First-principles data

crystal	space group	method	interband part of Im ε(ω) at a photon energy of 3 eV	interband part of Im ε(ω) at a photon energy of 5 eV
Ba2MgIn3	Cm	r2SCAN	13	3.5